DFT results

Crystal & Space group & System & Method & Remark & Result \\
\hline
aqueous cleavage of the Si-O bond of SiF3-OSO2OH (a cluster model of SiO2 in sulfuric acid) by HF with H3O⁺ & - & associative reaction path, 1 M etchant as a preformed complex, 3 added explicit waters & ωB97M-V/C-PCM//B3LYP-D4 & this method missed its lab check & Gibbs free energy barrier at 25 °C (largest rise from the reactants or any preceding minimum) 49.6 kJ mol⁻¹; log10 of the reaction rate per bond in 1/s from the Eyring equation at 25 °C with the preassociated etchant complex at 1 M 4.1 \\
clean Ge(001)-2x1 & - & reaction GeCl2(g) → GeCl2* (addition to dangling bonds; the Ge atom bridges the two sites) at the two atoms of one dimer (bare Ge and bare Ge), A = 2.56 nm² per surface cell & HSE06-D3(BJ)//r²SCAN+rVV10 & not checked against measurements; one of the step's bonds has already formed & adsorption energy before reaction (negative if bound) -1.07 eV \\
the reaction SiH2CH3* → SiHCH3* + H* on Ru/Si-terminated CsCl-type RuSi(110) & - & - & optB88-vdW//rev-vdW-DF2 & the same calculation in rev-vdW-DF2 missed its lab check & E$_{TS}$ − E$_{IS}$, with the adsorbed reactant as initial state 0.68 eV \\
free-standing ZrO$_2$ slab (parent phase: polar orthorhombic Pca21, orientation: (101), cation layers: 12) & - & polar c axis, F⁻ adsorption on the positive face and F-for-O substitution on the negative face, 1 of each per 37 Å² surface cell & r²SCAN+rVV10 & not checked against measurements & effective coordination number in cation layer 1, counted from the positively polarized surface 5.1; effective coordination number in cation layer 2, counted from the positively polarized surface 6.6; effective coordination number in cation layer 3, counted from the positively polarized surface 6.8; effective coordination number in cation layer 4, counted from the positively polarized surface 6.7; effective coordination number in cation layer 5, counted from the positively polarized surface 6.8; effective coordination number in cation layer 6, counted from the positively polarized surface 6.8 \\
surface decomposition of AlH(CH$_3$)$_2$Cl* to AlH(CH$_3$)$_2$* + Cl* on the Al termination of θ-CuAl$_2$(001) & - & - & harmonic transition-state theory on rev-vdW-DF2 & this method missed its lab check on barriers; an adsorbate has partly split & log10 of the forward rate constant in s⁻¹ at 200 °C 10.1; log10 of the forward rate constant in s⁻¹ at 300 °C 10.5; log10 of the forward rate constant in s⁻¹ at 400 °C 10.8 \\
gaseous MoCpH⁺ & - & quartet, cation of: (cyclopentadienyl)hydridomolybdenum & ωB97X-D3(BJ) & - & Mo Hirshfeld charge 0.82 e; Hirshfeld charge on the Cp ligand 0.31 e; Hirshfeld charge on the terminal H atom bonded to the central Mo -0.14 e; integrated spin density on the Mo atom (Hirshfeld partitioning) 2.74; Hirshfeld spin population of the cyclopentadienyl (Cp) group 0.22; net Hirshfeld spin population at the lone H ligand of the central Mo 0.04 \\
amorphous TiO2 & - & one H2 molecule, at one cell's lowest site, centred 2.57 Å from the nearest atom of the undisturbed glass, closest contact H to O 2.33 Å & rev-vdW-DF2 on r²SCAN+rVV10 geometries & not checked against measurements; a learned potential made the glass & dissolution energy (referenced to the free gas, negative if favorable) 0.03 eV \\
Al$_3$Y & P6$_3$/mmc & Al antisite on the Y site & PBEsol + dilute-defect thermodynamics & not checked against measurements & low-T effective defect formation energy, E$_f$^eff, for the on-stoichiometry crystal 1.56 eV \\
fluorine-on-oxygen substitutional defect in amorphous indium-gallium-zinc oxide (In:Ga:Zn molar ratio of 3:2:1) & - & O site with Ga–O = 1.82 Å, Zn–O = 1.88 Å and In–O = 2.14 Å before defect formation & HSE06 (relaxed in HSE06) & a learned potential made the glass; not checked against measurements; one site in one model & transition level (+/-) below E$_c$ -0.82 eV \\
vapor-phase elimination of atomic O from CF$_3$OO to give CF$_3$O & - & parent molecule: trifluoromethylperoxyl radical & PBE0-D3(BJ)//ωB97X-D3(BJ) & not checked against measurements & bond dissociation energy at 0 K 2.62 eV \\
magnesia & Fm$\bar{3}$m & interstitial N atom, net charge -1 e & r²SCAN + T-matrix & not checked against measurements; the defect's scattering is probably a little low; a weak resonance can come from the cell's size; rough, as an atom is too loosely held to be harmonic & phonon-scattering resonance frequency f$_{res}$ 2.8 THz \\
iron at the coincidence-lattice interface of copper (111) with the (0001) face of β-phase Si$_3$N$_4$ & - & 0.50 nm² of interface per solute atom, surface cell ratio 9:1, relative rotation 0°, residual Si$_3$N$_4$ strain -0.3% / -0.3% & r2SCAN meta-GGA & not checked against measurements; an idealized interface, with no sites tried inside the Si3N4 & E$_{seg}$ at the most favorable segregation site, relative to a substitutional site in bulk Cu (negative if bound) -0.52 eV \\
copper & Fm$\bar{3}$m & stretched along [100] with all other stress components relaxed to a constant 4 GPa hydrostatic pressure, stress and strain in excess of their hydrostatic values & r2SCAN meta-GGA & - & transverse strain ε$_⊥$ orthogonal to [010] and the load under an applied tensile strain of 1% -0.4 %; transverse strain ε$_⊥$ orthogonal to [010] and the load under an applied tensile strain of 2.5% -1.0 %; transverse strain ε$_⊥$ orthogonal to [010] and the load under an applied tensile strain of 5% -1.9 %; transverse strain ε$_⊥$ orthogonal to [010] and the load under an applied tensile strain of 7.5% -2.6 % \\
wurtzite CdS & P63mc & interstitial Co & HSE06 hybrid DFT & a lower state may be missing; less sure for a partly filled d or f shell; this method missed its lab check & double donor level (2+/+) above E$_v$ 0.99 eV; double donor level (2+/+) below E$_c$ 1.24 eV \\
missing O atom near the interface of amorphous HfO$_2$ with amorphous InGa$_3$Zn$_2$O$_8$ & - & 5.5 Å into the amorphous HfO2 from interface 2, total charge 0, reaction: the O vacancy + H2 → 2 H on its cations & r2SCAN meta-GGA & one path at one site in one model; the start was held apart, and is no minimum; the H2 is bound to the site; may include a change elsewhere in the stack; not checked against measurements & ΔE$_{rxn}$ -2.13 eV \\
Al$_7$BN$_8$ & Cm & Zr-on-Al substitution, alloy with ordered site occupancy, 4b crystallographic site with 4 adjacent nitrogen atoms, 1.90 Å away on average & HSE06 hybrid DFT & - & d$_{min}$(Zr–N), q = +1 2.00 Å; Δr(Zr) from the lattice site, q = +1 0.10 Å; d$_{min}$(Zr–N), q = 0 2.05 Å; Δr(Zr) from the lattice site, q = 0 0.13 Å; d$_{min}$(Zr–N), q = -1 2.08 Å; Δr(Zr) from the lattice site, q = -1 0.16 Å \\
tantalum mononitride & P$\bar{6}$m2 & B bound to the Ta vacancy & PBEsol on rescaled r²SCAN geometries & not checked against measurements & log10 of the vacancy concentration per host atom required to trap 50% of the B at 100 °C -51.4; log10 of the vacancy concentration per host atom required to trap 50% of the B at 400 °C -29.0; log10 of the vacancy concentration per host atom required to trap 50% of the B at 800 °C -18.6 \\
amorphous In-Ga oxide (In:Ga = 3:1) & - & O atom (bonded to 3 In and 1 Ga at 1.86 to 2.55 Å), defect-free, quenched sample 1 & HSE06 on r²SCAN geometries & such values missed their lab check; a learned potential made the glass & oxygen-17 quadrupolar coupling C_Q 3.60 MHz \\
HfCp2Cl2 adsorbed on bare monoclinic WO3(001) & - & coverage 0.92 per nm², intact & r²SCAN+rVV10 & at best metastable, as a reacted form is lower in r2SCAN+rVV10 & Bader charge on the adsorbate (net, positive for electron loss) 0.10 e; vacuum level shift ΔE$_{vac}$ due to adsorption -0.93 eV \\
the aqueous cleavage of the Si-N bond of Si(OH)3-NHSiH3 (a cluster model of silicon nitride) by acid hydrolysis with H3O⁺ & - & 3 further explicit waters, etchant at 1 mol/L, associative path & r²SCAN-D4/SMD//B3LYP-D4 & this method missed its lab check; ωB97M-V's Si-N barriers are far below those from measured etch rates & Gibbs free energy barrier at 25 °C (largest rise from the reactants or any preceding minimum) 37.5 kJ mol⁻¹; log10 of the per-bond transition state theory rate in s⁻¹ at 25 °C in 1 M etchant 6.2 \\
β-Si3N4(0001) with 6.0 NH2 and 6.0 NH per nm² & - & etch step (*N)2(*NH)Si(NH2) + HF(g) + NH3(g) → (*N)(*NH)SiF(NH2) + *NH + NH3(g) (HF breaking the Si-N back bond (to *N), with NH3 as the proton's relay), 1.50 nm² cell & HSE06-D3(BJ)//r²SCAN+rVV10 & r2SCAN+rVV10 missed its lab check on barriers; a better way to the gas may need less & maximum energy climb along the path through desorption, from any state to a later one 1.88 eV \\
α-aluminum oxide & - & Be-on-Al substitution, q = +3, Be displaced from the lattice site after relaxation & DFT (PBEsol) & - & distance r(Be–O) to the 4th nearest O (counting atoms neighbouring Be or its site before relaxation) 1.71 Å; stretching constant k(Be–O) for the 4th nearest O among atoms neighboring Be or its starting site 4.7 eV/Å²; distance r(Be–O) to the 5th nearest O (counting atoms neighbouring Be or its site before relaxation) 2.43 Å; stretching constant k(Be–O) for the 5th nearest O among atoms neighboring Be or its starting site 1.5 eV/Å²; distance r(Be–O) to the 6th nearest O (counting atoms neighbouring Be or its site before relaxation) 2.56 Å; stretching constant k(Be–O) for the 6th nearest O among atoms neighboring Be or its starting site 1.4 eV/Å² \\
clean NiAl(110) & - & MoO2Cl2 adsorbed, 0.92 nm² surface unit cell, gas-phase pressure of 10 Pa & transition-state theory on optB88-vdW//r²SCAN+rVV10 & not checked against measurements; a structure isn't fully relaxed & log10(θ) at adsorption-desorption equilibrium for the intact molecule, 250 °C, reactions ignored 0.0 \\
gas-phase dissociative electron attachment e⁻ + SiH2(NEtMe) → SiH(NEtMe) + H⁻ & - & - & CCSD(T)//ωB97X-D3(BJ) & not checked against measurements & thermochemical threshold E$_{th}$(0 K) 1.38 eV \\